Computed values

Q: What does DSH give for rhombohedral Ag3 C6 Li1 Na2 (R32)?
A: The calculated Eg^dir is 4.880 eV and the median of the energy distribution of optical transitions is 8.570 eV.

Q: What does SCAN+rVV10 give for monoclinic Ga2 S1 Sb2 Se5 (Cm)?
A: The calculated Eg^dir is 0.778 eV.

Task: estimate the B3LYP result for rhombohedral Cs4 Cu1 Rb1 Sb2 (R-3m) ([1-100] axis strained by +2%, remaining dimensions unchanged).
Answer: calculated Eg^dir 1.809 eV

Q: What does GW (G₀W₀@HSE06) give for ilmenite CdSnO3 (R-3) (+2.4% uniaxial strain along [1-100])?
A: The calculated Eg^dir is 3.084 eV.
In experiments on unstrained CdSnO3 (ilmenite, R-3), the band gap is 3.07 eV.

Q: What does DFT (LDA) give for cubic Cd1 S4 Y2 (Fd-3m) (keeping the Sc2CdS4 lattice)?
A: The calculated Eg^dir is 0.611 eV.

Task: estimate the DD-r2SCANH result for Ba2Sc2O5 (P4/mmm) (at 20 GPa).
Answer: calculated Eg^dir 3.732 eV

Q: What does DFT-HSE06 give for trigonal Ca1 O6 V2 (P-31m)?
A: The calculated Eg^dir is 3.236 eV.

Q: What does DFT-PBEsol give for Rb2CaMgSb2 (P-4m2)?
A: The calculated Eg^dir is 1.267 eV.

Task: estimate the HSE06+D3 result for triclinic C14H14Cl2N2OHg (P-1).
Answer: calculated Eg^dir 2.928 eV

Task: estimate the DFT-HSE06 result for tetragonal Ge7 Si1 (P-4m2) (at 6 GPa).
Answer: calculated Eg^dir 0.987 eV

Q: What does rVV10 give for triclinic C20H10N2 (P-1) (at 4 GPa) (remark: doubtful: the cell isn't fully relaxed)?
A: The calculated Eg^dir is 0.634 eV.

Task: estimate the DFT-HSE06 result for rhombohedral Rb3 Se1 Te3 V1 (R3m) (keeping the Rb3NbSeTe3 lattice).
Answer: calculated Eg^dir 1.625 eV and reciprocal of the direction-averaged inverse hole effective mass 0.933 m_e